First-principles data

formula, method, remark, result
"Fm-3m Ag (100)/F-43m CdS (100) interface, coincidence cell 2", r²SCAN+rVV10, this method failed a lab check: work of separation, work of separation per unit area 0.964 J/m²
P42/mnm MoO2 (100)/P4/mmm TaRu (101) interface, r²SCAN+rVV10, -, work of separation per unit area 2.62 J/m²; shortest interatomic distance across the interface 1.89 Å; CPD 0.826 eV
"R3m InSe (0001)/Ama2 Sr2SnS4 (100) interface, coincidence cell 2", r²SCAN+rVV10, -, work of separation per unit area 0.248 J/m²; shortest interatomic distance across the interface 3.10 Å; interface dipole potential 0.309 eV
P63/mmc Zr (0001)/F-43m InSb (111)A interface, r²SCAN+rVV10, this method failed a lab check: work of separation, work of separation per unit area 2.44 J/m²
Pbam Ru5Si3 (010)/R-3 MgTiO3 (01-12) interface, r²SCAN+rVV10, this method failed a lab check: work of separation, work of separation per unit area 1.36 J/m²
"P63/mmc Tc (0001)/Pnma TiSi (210) interface, coincidence cell 3", r²SCAN+rVV10, -, work of separation per unit area 4.21 J/m²; shortest interatomic distance across the interface 2.37 Å; CPD 0.257 eV
"Fm-3m Pt (100)/P42/nmc ZrO2 (001) interface, coincidence cell 2", r²SCAN+rVV10, this method failed a lab check: work of separation, work of separation per unit area 1.50 J/m²
"Fm-3m Al (111)/Pna21 BeSiN2 (100) interface, coincidence cell 3", r²SCAN+rVV10, this method failed a lab check: work of separation, work of separation per unit area 2.38 J/m²
Cmcm CrB(010) on Fddd TiSi2(111), r²SCAN+rVV10, -, work of separation per unit area 3.96 J/m²; shortest interatomic distance across the interface 2.04 Å; CPD -0.312 eV
Pmn21 Cu2HgSiSe4(110) on P63/mmc Zr2N2S(0001), r²SCAN+rVV10, -, work of separation per unit area 0.438 J/m²; shortest interatomic distance across the interface 1.95 Å; interface dipole potential 0.159 eV
P63/mmc Ta3AlC2 (0001)/I4/mcm W2B (101) interface, r²SCAN+rVV10, -, work of separation per unit area 5.68 J/m²; shortest interatomic distance across the interface 2.43 Å; CPD 0.594 eV
Fm-3m PaAs(100) on Amm2 BaTiO3(100), r²SCAN+rVV10, this method failed a lab check: work of separation, work of separation per unit area 2.46 J/m²
R-3 MgPdF6 (11-20)/R-3m TlBiTe2 (10-11) interface, r²SCAN+rVV10, -, work of separation per unit area 1.49 J/m²; shortest interatomic distance across the interface 2.14 Å; interface dipole potential 2.71 eV
"Fm-3m Ag (110)/Pmn21 Te2SO7 (110) interface, coincidence cell 3", r²SCAN+rVV10, this method failed a lab check: work of separation, work of separation per unit area 0.739 J/m²
Pm-3m LuMg (100)/Pnma NiSi (001) interface, r²SCAN+rVV10, -, work of separation per unit area 3.77 J/m²; shortest interatomic distance across the interface 2.57 Å; CPD -1.54 eV
I-42d MgGeP2 (110)/P-3m1 SnS2 (0001) interface, r²SCAN+rVV10, -, work of separation per unit area 0.141 J/m²; shortest interatomic distance across the interface 2.15 Å; interface dipole potential -0.665 eV